DFT-r2SCAN run on Y6RuGa2 [P-62m] finished: theoretical band gap = 0.00 eV
DFT-r2SCAN run on Sn3Ge4 [Cm], neutral vacancy on the Ge sublattice (site 3 of 8), 42-atom cell, Ge-rich finished: defect formation enthalpy ΔHf = 1.90 eV
HSEsol run on AgAlO2 [Pna21] finished: theoretical maximum bandgap in the neighbourhood of the Fermi energy = 2.274 eV, theoretical energy gap between occupied and unoccupied states = 2.274 eV [experiment: band gap 2.95 eV (orthorhombic β)]
DFT-PBEsol run on orthorhombic lanthanum copper oxide, Sn-on-Cu substitution, 1 in 4 finished: N(E) within ~0.4 eV of EF = 0.087 states/eV per atom
r2SCAN+D3(BJ) run on tin sesquiselenide [P-3m1], freestanding sheet, 1 layer finished: E_f = -0.37 eV per atom
MACE-MPA-0 (machine-learned potential) run on Au5AgPd2Hf4 [I4mm] finished: Voigt–Reuss–Hill shear modulus = 42.36 GPa, Young's modulus (Voigt–Reuss–Hill average) = 117.0 GPa, maximum phonon frequency at Γ (simulation cell) = 170.8 cm-1, enthalpy of mixing ΔH_mix from the P4mm end members Hf2PdAu3 and Hf2PdAg3 = -6.566 meV/atom, νH = 0.381, aggregate compressional wave velocity VP = 3.791 km/s
HISS run on LaCoSb2 [P4/nmm], (100) surface, 6.5 Å film finished: theoretical band gap = 0.00 eV
r2SCAN+SOC run on ZrHfC [P3m1] (remark: doubtful: it includes the strain energy of another functional's geometry) finished: E_f = -0.75 eV per atom
DFT-HSE06 run on Ca4PoTe3 [Pm-3m] finished: theoretical band gap = 2.28 eV
DFT-r2SCAN run on C15 Co2Nb, Mg-on-Co substitution, 1 in 16 finished: lattice parameter along the a axis = 6.723 Å, doped-site bond distance d_avg, averaged over the 6 nearest neighbours = 2.426 Å, ΔV/V (per-atom volumes) = 2.195 %
DFT-PBEsol run on ZnCaCl4 [I41/a] (remark: doubtful) finished: hole effective mass (harmonic mean over directions) = 1.522 m_0
DFT-r2SCAN run on MoHfGe [Pnma], (100) surface, 13.9 Å film finished: N(E) within ~0.2 eV of EF = 0.501 states/eV per atom